Compound; Case; Functional; Remark; Dissociation energy at 0 K [eV]
the gas-phase dissociation Si2H5Cl⁺ → SiH2Cl⁺ + SiH3; parent molecule: chlorodisilane; ωB97M-V//ωB97X-D3(BJ); not checked against measurements; 1.49
the gas-phase dissociation CoCl2(NH3)⁺ → CoCl(NH3)⁺ + Cl; -; ωB97M-V//ωB97X-D3(BJ); not checked against measurements; 1.69
gas-phase dissociation Ti(OiPr)2⁻ → Ti(OiPr)⁻ + OiPr; -; ωB97M-V//ωB97X-D3(BJ); not checked against measurements; 4.81
gas-phase dissociation MgH(vinyl)⁺ → MgH⁺ + C2H3; -; ωB97M-V//ωB97X-D3(BJ); not checked against measurements; 1.44
removal of one neutral iodine atom from a free, rearranged PdI2⁺ ion to leave PdI⁺; -; ωB97M-V//ωB97X-D3(BJ); "not checked against measurements; unsure, as CCSD(T) disagrees; includes a large, rough spin-orbit shift; a ground state's spin is unsure"; 1.54
gas-phase fragmentation of the MoCl4(OH)⁻ anion to Cl⁻ and neutral MoCl3(OH); -; ωB97M-V//ωB97X-D3(BJ); not checked against measurements; 2.65
gas-phase fragmentation of the SnF2(OH)2⁻ anion to SnF2(OH)⁻ and neutral OH; -; ωB97M-V//ωB97X-D3(BJ); not checked against measurements; 1.66
the gas-phase dissociation TiEtCl2⁺ → TiCl2 + C2H5⁺; -; ωB97M-V//ωB97X-D3(BJ); not checked against measurements; 2.57
the gas-phase dissociation ReO2H⁻ → Re(O)H + O⁻; -; ωB97M-V//ωB97X-D3(BJ); "not checked against measurements; a ground state's spin is unsure"; 7.74
gas-phase fragmentation of the IF6⁻ anion to F⁻ and neutral IF5; -; ωB97M-V//ωB97X-D3(BJ); not checked against measurements; 2.88
gas-phase dissociation SH(OiPr)⁺ → SH + OiPr⁺ (rearranged); -; ωB97M-V//ωB97X-D3(BJ); "not checked against measurements; the ion is at best metastable"; -0.31
gas-phase fragmentation [SbH2Cl]⁺ (rearranged structure) → H⁺ + SbHCl; -; ωB97M-V//ωB97X-D3(BJ); not checked against measurements; 7.03